Crystal & Case & Method & Remark & Result \\
\hline
free-standing (101) slab of tetragonal (P42/nmc) ZrO2 with 6 cation layers & bare, 1 La_Zr + 1 F_O per 45 Å² cell in the first subsurface cation layer, hkl on a = 3.6, b = 3.6, c = 5.2 Å & r2SCAN+rVV10 & not checked against measurements & energy of solution of La from hexagonal La2O3 and HF, releasing monoclinic ZrO2 and H2O -1.079 eV per La; dopant-induced shift in the vacuum-level step ΔE_vac (dopant side minus far side) 0.29 eV \\
unsupported (010) nanosheet comprising 6 cationic layers of orthorhombic Pca21-Hf0.5Zr0.5O2 & polar axis c, Hf and Zr in alternate planes, 2×1 cell, bare, doped with 1 La for Hf and 1 interstitial H per 53 Å² cell, dopants in the second cation layer & one-shot HSE06 on r2SCAN+rVV10 orbitals and geometries & not checked against measurements & solution energy with chemical potentials set by H2O, hexagonal La2O3 and monoclinic HfO2 -0.873 eV per La \\
a free-standing (101) film of 6 cation layers cut from tetragonal (P42/nmc) HfO2 & indexed on a 3.6 × 3.6 × 5.2 Å cell, with 2 H2O taken up on each face, doped with 1 La for Hf and 1 interstitial H per 45 Å² cell, dopants in the outermost cation layer at the face with the lower vacuum level before doping & LDA on r2SCAN+rVV10 geometries & not checked against measurements; includes the doped film's leaving its phase & solution energy with chemical potentials set by H2O, hexagonal La2O3 and monoclinic HfO2 -1.846 eV per La \\
free-standing rutile (P42/mnm) TiO2(110) slab with 6 cation layers & La-doped on Ti sites in a 2×1 cell, 2 La and 1 O vacancy per 38 Å² cell, bare, dopants in the middle layers & LDA on r2SCAN+rVV10 geometries & not checked against measurements & solution energy (taking up hexagonal La2O3 and giving off rutile TiO2) 0.628 eV per La; abs. change in face-to-face E_vac offset (doped vs. undoped) 0.52 eV \\